Simulation summary

r2SCAN predicts that the Si_Hf–Va_O center in monoclinic HfO2 in P21/c (charge state +2, on 3-fold and 4-fold coordinated O sites, C1 symmetry) has a mean separation of the defect's silicon atom from 4 neighbouring oxygen atoms of 1.682 angstrom and a total spin magnetic moment of 0 μB.

HSE06 at r2SCAN's lattice predicts that the Si_Ga–Zn_Ga center in GaInO4Zn in P2/m (row-ordered Ga/Zn, charge state 0, C1 symmetry) has a mean separation of the defect's silicon atom from 4 neighbouring oxygen atoms of 1.655 angstrom.